DFT results

crystal  symmetry  theory  remark  highest-frequency Γ mode without LO–TO splitting [cm^-1]
ZnMgSe2  R-3m, #166  DFT (PBE)  without LO-TO splitting  259